Simulation summary

Formula & System & Functional & Remark & ¹⁷O NMR quadrupolar coupling parameter C_Q [MHz] \\
\hline
amorphous InGaZnO_x (In/Ga/Zn molar ratio 10/1/1) & O atom (bonded to 3 In and 1 Zn; 3.31 Å from the defect) at an O vacancy holding one H (charge +1; as H on metal; the missing O was bonded to 2 Ga and 1 Zn; nearest metals Ga at 1.8 Å, Zn at 1.9 Å, Ga at 2.8 Å, Ga at 3.2 Å and In at 3.5 Å) & LAK on r²SCAN geometries & such values missed their lab check; a learned potential made the glass & 1.49 \\